r2SCAN with HSE06 band edges + a polaron self-interaction correction predicts that interstitial Mg in HfO2 [Pca21] (remark: the carriers may be the host's own; a lower state may be missing; a charge may not be stable; the host's gap may be too narrow; the carriers probably lie mostly on the host's atoms) has a double donor level (+2/+1) above E_v of 4.86 eV, a double donor level (+2/+1) below E_c of 1.22 eV, a donor level (+1/0) above E_v of 4.96 eV and a donor level (+1/0) below E_c of 1.13 eV.